* IrRu (space group P-3m1, trigonal): SCAN N(E) within ~0.2 eV of E_F 0.785 states/eV per atom, average Fermi velocity 5.674 10⁵ m/s
* CGePbSn (space group P3m1, trigonal): DFT-PBE N(E) within ~0.2 eV of E_F 0.332 states/eV per atom